Simulation summary

| compound | case | method | remark | average isotropic ¹H HFCC for 4 sites [MHz] | lowest ¹H A_iso among 4 sites [MHz] | isotropic part of the ¹H hyperfine tensor (highest value among 4 sites) [MHz] | 1σ dispersion in the isotropic part of the ¹H hyperfine tensor over 4 sites [MHz] |
|---|---|---|---|---|---|---|---|
| a-InGaZnO₄ at a low density of 4.75 g/cm³ | H that isn't a hydroxyl's at an O vacancy holding two H (charge +1; with one electron trapped on metals) | LAK on r2SCAN geometries | not checked against measurements; a learned potential made the glass; such forms are almost never the stable ones; some sites aren't minima in HSE06 | 82 | 4 | 264 | 123 |